Computed values

We ran rev-vdW-DF2 on Al(N(CH3)2)(dmap) adsorbed on Al/Ni-terminated NiAl(110) (dmap: 1-dimethylamino-2-propoxide) and found that its C–O bond length in the adsorbate is 1.44 Å, its length of the longest Al-N bond within the adsorbed species is 2.10 Å and its length of the longest C-N bond within the adsorbed species is 1.50 Å. We ran r²SCAN-D4//ωB97X-D3(BJ) on gaseous SbH2(SiH3) (name: dihydrido(silyl)antimony) (remark: not checked against measurements; the ion is at best metastable) and found that its adiabatic EA is 0.05 eV and its VDE (anion) is 0.94 eV.